DFT results

trigonal Sc₂N (No. 164)
functional: PBEsol
softest optical mode frequency at q = 0 (negative if unstable): 212.6 1/cm

CV2 (P-3m1), -2.4% uniaxial strain along [11-20]
functional: GFN1-xTB (tight binding)
softest optical mode frequency at q = 0 (negative if unstable): 147.2 1/cm

MgRh2AgB (P4/mmm)
functional: HSE06
softest optical mode frequency at q = 0 (negative if unstable): 80.91 1/cm

monoclinic Pb₅SnTe₆ (No. 12), biaxially strained by +2.25% in the (100) plane, cell otherwise fixed
functional: PET-MAD-S 1.6 (machine-learned potential)
softest optical mode frequency at q = 0 (negative if unstable): -40.87 1/cm